First-principles data

We ran LAK ΔSCF on r²SCAN geometries on a Ti atom (bonded to 5 O at 1.77 to 2.49 Å and 1 N at 2.23 Å; bonded to the added O; 2.0 Å into the amorphous HfO2 from the electrode's outer plane) at interstitial O (1.5 Å into the amorphous HfO2 from the electrode's outer plane) in a stack of amorphous HfO2 sandwiched between TiN(001) electrodes with 5.2 additional O atoms/nm² (remark: atoms' shifts narrowly missed their lab check; one small model of the interface; the stack has a lower, rebuilt form; includes a wider rearrangement of the stack; atoms move off their sites; a final state screened by an electron from the metal, up to 1 eV under the poorly screened one) and found that its core-level Ti 2p3/2 binding energy (from the Fermi level, calibrated to one measured line) is 456.72 eV and its core-level Ti 2p binding-energy shift (relative to the mean line inside the electrode without the defect) is 1.79 eV. When a surface Ti atom (bonded to 8 Si, and to F of the adsorbate; 0.1 Å above the adsorbate-free surface's top heavy atom; one of 4 alike) beside reacted MoF6 (split into F4Mo (on Si and Ti) and 2 × F (on Ti)) on bare C54-phase TiSi2(001) (areal coverage of 0.64 per square nanometer) is calculated with PBEsol ΔSCF on r²SCAN+rVV10 geometries (remark: its lab check passed, but had no case like this; the thin slab distorts; the surface is metastable, as it has a lower form; its calibration, in a metal, may not carry over; other products may be lower), the core-level Ti 2p3/2 binding energy (from the Fermi level, calibrated to one measured line) is 454.23 eV.